First-principles data

When an As atom (bonded to 3 H, and to Hf of the surface) of intact adsorbed AsH3 on fluorinated monoclinic HfO2(-111), with 18.3 F per nm² (coverage 0.76 per nm²) is calculated with r2SCAN+rVV10 (remark: the surface is metastable, as it has a lower form; a bond of the surface opens), the As-H bond distance is 1.50 Å, the d(As–Hf_surf) is 3.07 Å and the height above the topmost non-hydrogen atom of the adsorbate-free surface is 0.8 Å.